First-principles data

| formula | symmetry | functional | total magnetic moment per atom [μ_B/atom] |
|---|---|---|---|
| tetragonal HgPd6Te2 | I-4m2 | r2SCAN+rVV10 | 0.00 |